Simulation summary

| Formula | Space group | Method | Result |
|---|---|---|---|
| AuBiOSe | P2_1, no. 4 | r²SCAN | elastic stiffness C11 45.5 GPa; elastic stiffness C12 14.8 GPa; elastic stiffness C13 0.1 GPa; elastic stiffness C22 63.6 GPa; elastic stiffness C23 8.7 GPa; elastic stiffness C33 59.3 GPa |
| CoNi3Ra4S8 | Amm2, no. 38 | r²SCAN | abs(m_spin) on Ni (SOC) 1.26 Bohr magnetons; abs(m_spin) on Co (SOC) 2.26 Bohr magnetons |
| ZnRh3Hf4 | I4/mmm, no. 139 | r²SCAN | electron occupation of the 5d subshell per hafnium atom 3.0; occupied Hf 5d band center relative to the Fermi level -2.86 eV; electron occupation of the 4d subshell per rhodium atom 8.3; occupied Rh 4d band center relative to the Fermi level -3.31 eV; electron occupation of the 3d subshell per zinc atom 9.9; occupied Zn 3d band center relative to the Fermi level -7.73 eV |
| InCuNi2 | I4/mmm, no. 139 | r²SCAN | 450 nm reflectance 48 %; 550 nm reflectance 52 %; 633 nm reflectance 57 %; 650 nm reflectance 58 % |
| KPuO11N3 | C2/c, no. 15 | r²SCAN+U | heat of formation -1.23 eV/atom |
| Bi2Zn2Ba3Sb2 | C2/m, no. 12 | r²SCAN+rVV10 | average volume of barium atoms by Bader partitioning 29.3 Å^3; average volume of zinc atoms by Bader partitioning 20.0 Å^3; average volume of bismuth atoms by Bader partitioning 46.5 Å^3; average volume of antimony atoms by Bader partitioning 42.4 Å^3 |
| KTaMoO6 | P3 | r²SCAN | atomic volume 15.6 A^3/atom |
| V2Se3 | P1 | r²SCAN | electron effective mass m_n* (density of states) 3.1 m₀; effective conduction band density of states (300 K) 1.3e+20 cm⁻³; energy separation to the next conduction band of the same spin 0.06 eV; energy separation to the opposite-spin conduction band minimum 0.53 eV; hole effective mass 4.7 m₀; m_dh* 4.2 m₀ |
| Ga3Au4Ba2Si | P-4m2, no. 115 | r²SCAN | elastic stiffness C11 110 GPa; elastic stiffness C12 38.3 GPa; elastic stiffness C13 60.5 GPa; elastic stiffness C33 84.6 GPa; elastic stiffness C44 28.4 GPa; elastic stiffness C66 16.4 GPa |
| AuPd2Si4 | R-3m, no. 166 | r²SCAN | worst-axis resistivity scaling figure of merit ρ_0 × λ 17.2 ×10⁻¹⁶ Ω m² |
| LiVO(CO3) | P21/c | r²SCAN+U | magnetisation μ_0M 0.35 T |
| AlInNi4Zr2 | P-3m1, no. 164 | r²SCAN | electron occupation of the 4d subshell per zirconium atom 3.1; occupied Zr 4d band center relative to the Fermi level -2.32 eV; electron occupation of the 3d subshell per nickel atom 8.8; occupied Ni 3d band center relative to the Fermi level -1.97 eV; electron occupation of the 5s subshell per indium atom 1.2; occupied In 5s band center relative to the Fermi level -6.53 eV |
| PdRb2C2 | P-3m1, no. 164 | r²SCAN | incompressibility 34 GPa |
| GaBaF5 | P2_12_12_1, no. 19 | r²SCAN | incompressibility 47 GPa |
| GaMnNd3S7 | P6_3, no. 173 | r²SCAN | Bader partial charge averaged over Nd sites 1.99 e; Bader partial charge averaged over Mn sites 1.21 e; Bader partial charge averaged over Ga sites 1.32 e; Bader partial charge averaged over S sites -1.22 e |
| Sn2IrRhSr | P4/nmm, no. 129 | r²SCAN | calculated band gap in the presence of spin-orbit coupling 0.00 eV |
| GaAg3Mg2 | Cmmm, no. 65 | r²SCAN | Bader partial charge averaged over Mg sites 1.57 e; Bader partial charge averaged over Ag sites -0.99 e; Bader partial charge averaged over Ga sites -0.15 e |
| UCa2Na2S6 | C2/m, no. 12 | r²SCAN+rVV10 | hole mass along an axis tilted 8° from [101] 1.7 m₀; m_h* along b 2.5 m₀; hole mass along an axis tilted 9° from [10−1] 8.5 m₀ |
| Fe2Ba2P2N | C2/m, no. 12 | r²SCAN | site-averaged Fe spin moment (incl. induced contributions) 3.32 Bohr magnetons |
| Ru5V3 | Cmmm, no. 65 | r²SCAN | g(E_F) 0.64 per eV per atom |
| Ni12Nd2P7 | P-6, no. 174 | r²SCAN | heat of formation -0.78 eV/atom |
| C2H4LiO5P | P2_1/c, no. 14 | r²SCAN+rVV10 shifted to the HSE06 gap | refractive index at 589 nm in a direction 37° from the a axis 1.52; n_b(589 nm) 1.60; 589 nm refractive index for polarization 41° off the c-axis 1.65 |
| Cu15Pd2Sr2 | R-3m, no. 166 | r²SCAN | interband part of Im ε(ω) at a photon energy of 3 eV 11; interband part of Im ε(ω) at a photon energy of 5 eV 4.1 |
| CoNiMgF6 | P-31c, no. 163 | r²SCAN+U | incompressibility 111 GPa |